{"compound": "amorphous SiO2 with 4.1 OH per nm²", "system": "etch step (*O)3SiF + CH3F(g) → (*O)2SiF2 + *OCH3 (CH3F breaking the Si-O back bond), at the Si that starts bonded to F at 1.58, O at 1.60, O at 1.61 and O at 1.63 Å, whose 1.63 Å bond breaks, 1.45 nm² cell", "method": "transition-state theory on rev-vdW-DF2//r²SCAN+rVV10", "remark": "r2SCAN+rVV10 missed its lab check on barriers; one patch of a glass that a learned potential made; one site of one small amorphous model; the reference surface relaxed to a lower form; the surface is metastable, as it has a lower form", "log base 10 of the number of barrier crossings per second per open site from the gas at 25 °C and 1 Torr": -31.7, "log base 10 of the number of barrier crossings per second per open site from the gas at 250 °C and 1 Torr": -17.2, "log base 10 of the number of barrier crossings per second per open site from the gas at 600 °C and 1 Torr": -9.1, "log base 10 of the per-second reaction rate constant of the adsorbed species at 25 °C": -27.4, "log base 10 of the per-second reaction rate constant of the adsorbed species at 250 °C": -10.7, "log base 10 of the per-second reaction rate constant of the adsorbed species at 600 °C": -1.7}
{"compound": "zinc-blende CdS", "space_group": "F-43m", "system": "Ru on Cd's site, in the growth that favours it most, with chemical potentials relative to the elements of 0 eV for Ru and -0.56 eV for Cd", "method": "r²SCAN with HSE06 band edges", "remark": "not checked against measurements", "E_form at the VBM (q = +2) [eV]": 0.27, "E_form at the VBM (q = +1) [eV]": 1.11, "E_form at the VBM (q = 0) [eV]": 2.47, "E_form at the VBM (q = -1) [eV]": 4.68, "formation energy for EF in the middle of the band gap [eV]": 2.17}
{"compound": "tetragonal (P42/nmc) Hf0.5Zr0.5O2 with Te on 12.5% of the cation sites", "system": "stress-free, one quasi-random Hf14Zr14Te4O64 cell", "method": "r²SCAN", "remark": "not checked against measurements; the tetragonal cell is distorted, and is tetragonal only on average", "smallest of the three pseudocubic lattice parameters [Å]": 5.130, "length of the middle pseudocubic axis [Å]": 5.159, "longest pseudocubic axis [Å]": 5.297}
{"compound": "Ge–Cl bond cleavage in Ge(OH)₃-Cl by H₃PO₄ in aqueous solution", "system": "3 further explicit waters, etchant at 1 mol/L, associative path", "method": "PBE0-D3(BJ)/SMD//B3LYP-D4", "remark": "this method missed its lab check", "Gibbs free energy barrier at 25 °C (largest rise from the reactants or any preceding minimum) [kJ mol⁻¹]": 24.9, "common logarithm of the transition-state theory (TST) rate per bond per second in 1 molar etchant at 25 °C": 8.4}
{"compound": "NO(a) → N(a) + O(a) dissociation step on the Ru(101̄1) facet", "method": "harmonic transition-state theory on r²SCAN+rVV10//rev-vdW-DF2", "remark": "the same calculation in rev-vdW-DF2 missed its lab check on barriers", "200 °C forward rate constant, log10(k/s⁻¹)": 11.2, "300 °C forward rate constant, log10(k/s⁻¹)": 11.6, "400 °C forward rate constant, log10(k/s⁻¹)": 11.8, "log10 of the reverse rate constant in s⁻¹ at 300 °C, per site at unit coverages": -9.5}
{"compound": "w-GaN:B with B at 2.08% of cation sites", "system": "stress-free, one quasi-random Ga47BN48 cell, lowest unconstrained path found for polarization reversal in 48 formula units", "method": "PBEsol", "remark": "not checked against measurements", "ferroelectric switching barrier [meV per formula unit]": 112.9}
{"compound": "polar orthorhombic (Pca21) HfO2 with Y on 6.25% of the cation sites and Ta on 6.25% of the cation sites", "system": "stress-free, one quasi-random Hf28Y2Ta2O64 cell", "method": "r²SCAN+rVV10", "effective coordination number (ECN) of O": 3.4, "average bond length of O [Å]": 2.129}
{"compound": "free-standing (110) slab of monoclinic (P21/c) HfO₂ with 8 cation layers", "system": "at -1.5% biaxial strain, bare", "method": "r²SCAN+rVV10", "remark": "not checked against measurements", "⟨dM–O⟩ for surface μ_2-O [Å]": 1.98, "mean Bader charge qB of μ_2-O at the surface [e]": -1.24, "⟨dM–O⟩ for surface μ_3-O [Å]": 2.09, "mean Bader charge qB of μ_3-O at the surface [e]": -1.30}